DFT results

At the r²SCAN+rVV10 level, C₁₂H₁₅FN₂O₄ in C2, No. 5 shows a closest H–O contact distance of 0.97 Å, a closest H–N contact distance of 1.04 Å, a closest C–H contact distance of 1.08 Å, a closest C–O contact distance of 1.23 Å, a shortest C–C distance of 1.33 Å and a closest C–N contact distance of 1.36 Å. At the r²SCAN level, La₅Ge₃Se in P6₃/mcm, No. 193 shows a closest La–Se contact distance of 2.98 Å and a closest La–Ge contact distance of 3.19 Å. At the r²SCAN level, Ga₂O₃ in R3m, No. 160 shows a closest Ga–O contact distance of 1.81 Å. At the r²SCAN+rVV10 level, C₁₅H₁₂F₂O₂ in P1̄, No. 2 shows a closest C–H contact distance of 1.08 Å, a closest C–O contact distance of 1.23 Å, a closest C–F contact distance of 1.34 Å and a shortest C–C distance of 1.38 Å. At the r²SCAN+rVV10 level, C₈H₆O₅Pb in P2₁/c, No. 14 shows a closest H–O contact distance of 0.98 Å, a closest H–C contact distance of 1.08 Å, a closest C–O contact distance of 1.26 Å, a shortest C–C distance of 1.38 Å and a closest Pb–O contact distance of 2.46 Å. At the r²SCAN level, ZnCm₂Po₂O₆(SO₄)₂ in P1̄, No. 2 shows a closest S–O contact distance of 1.48 Å, a closest Po–O contact distance of 2.00 Å, a closest Zn–O contact distance of 2.01 Å and a dNN(Cm–O) of 2.29 Å. At the r²SCAN+rVV10 level, Li₂ZnAt₄ in I4̄2m, No. 121 shows a closest Zn–At contact distance of 2.72 Å and a closest Li–At contact distance of 2.83 Å. At the r²SCAN level, Sr12Au5N2 in C2/m shows a closest Sr–N contact distance of 2.61 Å and a closest Sr–Au contact distance of 3.15 Å. According to r²SCAN, Y4CSe2S in P2/m has a closest Y–C contact distance of 2.52 Å, a closest Y–S contact distance of 2.73 Å and a closest Y–Se contact distance of 2.84 Å. According to r²SCAN+U, Zn₂MnWO₆ in P2₁/c, No. 14 has a closest W–O contact distance of 1.90 Å, a closest Zn–O contact distance of 1.97 Å and a closest Mn–O contact distance of 2.06 Å. According to r²SCAN, Sc₂Ti₄N₃S₃ in C2/c, No. 15 has a closest Ti–N contact distance of 2.13 Å, a closest Sc–N contact distance of 2.21 Å and a closest Ti–S contact distance of 2.55 Å. At the r²SCAN level, YAuSn in P6₃mc, No. 186 shows a closest Au–Sn contact distance of 2.81 Å and a closest Y–Au contact distance of 2.98 Å. At the r²SCAN level, K₂NaTcO₄ in I4̄, No. 82 shows a closest Tc–O contact distance of 1.81 Å, a closest Na–O contact distance of 2.29 Å and a closest K–O contact distance of 2.68 Å. According to r²SCAN+rVV10, C16H6O10Ti2 in I4122 has a closest H–C contact distance of 1.08 Å, a closest C–O contact distance of 1.25 Å, a shortest C–C distance of 1.39 Å and a closest Ti–O contact distance of 1.83 Å. According to r²SCAN+rVV10, C₈H₁₆CuF₆N₄O₄V in P2/c, No. 13 has a closest H–O contact distance of 0.97 Å, a closest H–C contact distance of 1.08 Å, a closest N–C contact distance of 1.34 Å, a closest H–F contact distance of 1.71 Å, a closest V–F contact distance of 1.83 Å and a closest N–Cu contact distance of 2.03 Å. According to r²SCAN, Pd₆Cu₅In in Cmmm, No. 65 has a closest Pd–Cu contact distance of 2.57 Å and a closest Pd–In contact distance of 2.66 Å. At the r²SCAN level, HfZrSnC in P6̄m2, No. 187 shows a closest Hf–C contact distance of 2.27 Å, a closest Zr–C contact distance of 2.33 Å, a closest Hf–Sn contact distance of 3.07 Å and a closest Zr–Sn contact distance of 3.10 Å. At the r²SCAN+rVV10 level, PtTeSe in P3m1, No. 156 shows a closest Pt–Se contact distance of 2.58 Å and a closest Pt–Te contact distance of 2.65 Å. According to r²SCAN+rVV10, K4As2Se5 in P21/c has a closest As–Se contact distance of 2.33 Å and a closest K–Se contact distance of 3.21 Å. At the r²SCAN level, K3PaNb2O9 in P-3m1 shows a closest Nb–O contact distance of 1.99 Å, a closest Pa–O contact distance of 2.17 Å and a closest K–O contact distance of 2.89 Å. At the r²SCAN+rVV10 level, C₁₈H₃₆Cl₄N₈O₆Pt in P1̄, No. 2 shows a closest Pt–Cl contact distance of 2.32 Å. At the r²SCAN level, NdFe₂Ge₂ in I4/mmm, No. 139 shows a closest Fe–Ge contact distance of 2.47 Å and a closest Nd–Ge contact distance of 3.11 Å. At the r²SCAN+rVV10 level, Na₂TlScI₆ in R3, No. 146 shows a closest Sc–I contact distance of 2.89 Å, a closest Na–I contact distance of 3.12 Å and a closest Tl–I contact distance of 3.35 Å. At the r²SCAN+rVV10 level, LiAgPdBr₆ in P3̄1c, No. 163 shows a closest Pd–Br contact distance of 2.50 Å, a closest Li–Br contact distance of 2.66 Å and a closest Ag–Br contact distance of 2.79 Å.